{"compound": "an In vacancy near the interface of Al2O3 on As-terminated In0.5Ga0.5As(001)", "system": "8.4 Å into the In0.5Ga0.5As from interface 2, the lower As-terminated (001) face of In0.5Ga0.5As against Al2O3, at a site bonded to 4 As", "method": "HSE", "remark": "one site in one model; a metastable level; the defect moves or rebonds away from this site; not converged with the cell's size; a broken-symmetry spin state; this method missed its lab check", "transition level above valence band of In0.5Ga0.5As (+1/-1) [eV]": 0.46}
{"compound": "reaction ZrI4* + AlCl2* → AlCl2I* + ZrI3* on Al-terminated D023-ZrAl3(110)", "method": "harmonic transition-state theory on optB88-vdW//rev-vdW-DF2", "remark": "the same calculation in rev-vdW-DF2 missed its lab check on barriers", "log10 of the forward rate constant in s⁻¹ (200 °C, per site at unit coverages)": 8.4, "log10 of the forward rate constant in s⁻¹ (300 °C, per site at unit coverages)": 9.1, "log10 of the forward rate constant in s⁻¹ (400 °C, per site at unit coverages)": 9.6, "log10 of the backward rate constant in s⁻¹ (300 °C, per site at unit coverages)": 10.7}
{"compound": "amorphous InZnO_x (In/Zn = 2/1)", "system": "In atom (bonded to 6 O at 2.08 to 2.41 Å) (the lower in coupling of 2 such), undefected host, quenched structure no. 7", "method": "r2SCAN with semicore states", "remark": "such values missed their lab check, which had only other elements; a learned potential made the glass", "quadrupole coupling C_Q of ¹¹⁵In [MHz]": -350}
{"compound": "nickel disilicide", "space_group": "#225", "system": "CaF2-type, under uniaxial tensile stress along [100]", "method": "r²SCAN", "remark": "past the first instability in r2SCAN", "transverse strain (along [010], at 40% tensile strain) [%]": -9.3, "transverse strain (along [010], at 42.5% tensile strain) [%]": -9.6, "transverse strain (along [010], at 45% tensile strain) [%]": -9.9, "transverse strain (along [010], at 47.5% tensile strain) [%]": -10.1, "transverse strain (along [010], at 50% tensile strain) [%]": -10.3, "transverse strain (along [010], at 52.5% tensile strain) [%]": -10.5}
{"compound": "bare monoclinic HfO2(-111)", "system": "band of the antisymmetric deformation of CH3 bonded to Si (mixed with the umbrella of CH3 bonded to N; 4 modes per cell) at the reacting site after the step SiMe2(NMe2)2 → SiMe2(NMe2)* + NMe2*, 1.3 nm² cell", "method": "r2SCAN+rVV10", "remark": "the product may have lower forms", "share of the named motion in the band [%]": 80}
{"compound": "c-boron nitride", "system": "Zn at an interstitial site, most stable configuration on the diffusion path", "method": "DD-r2SCAN", "remark": "not checked against measurements", "lowest principal value of the elastic dipole (positive if it expands the crystal) (charge 0) [eV]": 38.9, "middle principal value of the elastic dipole (positive if it expands the crystal) (charge 0) [eV]": 44.4, "highest principal value of the elastic dipole (positive if it expands the crystal) (charge 0) [eV]": 74.9}
{"compound": "amorphous In-Ga-Zn oxide (In:Ga:Zn = 1:4:1)", "system": "O atom (bonded to 1 In and 2 Ga; 3.67 Å from the defect) at interstitial H (charge -1; as H on metal; nearest metals Ga at 1.8 Å, In at 1.9 Å, Ga at 2.8 Å, Ga at 3.0 Å and Zn at 3.2 Å)", "method": "r²SCAN", "remark": "not checked against measurements; a learned potential made the glass; usually not the lowest form at this charge; without the cell's charged background, about 0.2 eV higher per unit of positive charge; with the core hole its sign may differ", "initial-state O 1s binding-energy shift (relative to its element's mean in the defect-free film) [eV]": -0.14, "initial-state O 1s binding-energy shift (relative to the same atom without the defect) [eV]": -0.34}
{"compound": "an O vacancy near the interface of amorphous HfO2 on amorphous Al2O3", "system": "0.9 Å into the amorphous HfO2 from interface 1", "method": "TASK", "remark": "one site in one model; shallow levels aren't counted; the defect moves or rebonds away from this site; a lower structure may be missing", "stable charge with the Fermi level at the VBM of amorphous HfO2 [e]": 2, "stable charge with the Fermi level at the CBM of amorphous HfO2 [e]": 0.00}